Simulation summary

formula & symmetry & system & theory & result \\
\hline
YbMg2Sb2 & P-3m1 & - & r2SCAN meta-GGA & lowest optical phonon at the zone centre (negative if imaginary) 82.07 cm⁻¹ \\
TaVNbCN2 & Amm2 & (010) in-plane biaxial strain of -3% & DFT (PBEsol) & density of states within about 0.4 eV of the Fermi level 0.336 states/eV per atom; energy relative to the unstrained cell 37.22 meV/atom; mean in-plane stress, positive in tension -18.73 GPa \\
Ba3CaP2O & P4/mmm & - & DFT (PBE) & density of states within about 0.2 eV of the Fermi level 0.219 states/eV per atom \\
CdSnSeTe & P3m1 & - & DFT (PBEsol) & formation energy -0.31 eV per atom \\